Computed values

* α-cristobalite SiO2(101) with 4.9 single silanols per nm², band of the Si-O stretch of O bonded to Hf and Si (mixed with the Hf-O stretch of O bonded to Hf and Si; one mode per cell) at the reacting site after the step O-H* + Hf(MeCp)2Me(OMe) → O-Hf(MeCp)Me(OMe)* + MeCpH, 1.6 nm² cell: PBEsol (remark: such values missed their lab check in r2SCAN+rVV10; the product may have lower forms) ν̃_harm 1043 1/cm
* Si(110) with adsorbed H covering the rest of the surface, band of the scissor of BH2 bonded to two Ge (one mode per cell) at the reacting site after the step B2H6(g) → BH3* + BH3(g) (at two bonded surface atoms (bare Ge and bare Ge)), lateral cell size 1.3 nm²: r2SCAN+rVV10 (remark: the product may have lower forms) ν̃_harm 1067 1/cm, harmonic frequency with H replaced by D 793 1/cm
* hydroxyl-terminated α-Al2O3(0001) (15.3 μ-OH/nm²), gain peak (mostly the O-H stretch of hydrogen-bonded OH bonded to two Al; the lower in wavenumber of 2 such) in the infrared difference spectrum (after less before, reacting groups only, field normal to the surface, 20 cm-1 line width) of the step O-SiMe3* + ZnEt2 → O-ZnEt* + SiMe3Et (earlier: SiMe3(NMe2) binds at O-H and loses NMe2 as HNMe2), lateral cell size 1.4 nm²: r2SCAN+rVV10 (remark: such values missed their lab check in r2SCAN+rVV10; the product may have lower forms) ν̃_harm 3497 1/cm
* clean MgO(100) slab, band of the symmetric C-H stretch of CH3 bonded to Si (2 modes per cell) at the reacting site after the step SiMe3(NMe2) → SiMe3* + NMe2*, lateral cell size 1.4 nm²: HSE06-D3(BJ) (remark: such values missed their lab check in r2SCAN+rVV10; the product may have lower forms) intensity-weighted average harmonic wavenumber 3037 1/cm